clean Pt(111), surface Pt atom (bonded to 9 Pt, and to Cl of the adsorbate; 0.1 Å above the adsorbate-free surface's top heavy atom; one of 2 alike) beside intact adsorbed HfCl4, areal coverage of 0.94 per square nanometer | r2SCAN+rVV10 | min. Pt-Pt bond distance 2.77 Å | largest bond length d(Pt–Pt) 2.85 Å | Pt–Cl bond length to the adsorbate 2.42 Å